DFT results

[r2SCAN ΔSCF on r2SCAN+rVV10 geometries] AlN(0001) with a 3:4 ratio of adsorbed F to top-layer Al, surface Al atom (bonded to 3 N and F; 1.8 Å below the adsorbate-free surface's top heavy atom; one of 2 alike) beside reacted HBr (split into Br (on Al) and H (on F)), adsorption density 1.00 nm⁻² (remark: its lab check passed, but had no case like this; the slab has an unscreened polarization field; other products may be lower): final-state (screening) contribution to the Al 2p3/2 binding energy shift from the substrate line = 0.28 eV